First-principles data

With r²SCAN, we obtain for hexagonal NaBeSb in P6₃/mmc an electron density of states mass of 2.1 m_e, an effective density of conduction states at 300 K of 7.5e+19 per cm³, a distance to the next conduction band of 0.41 eV, a hole mass of 0.42 m_e, a hole density of states mass of 1.1 m_e and an effective density of valence states at 300 K of 3e+19 per cm³.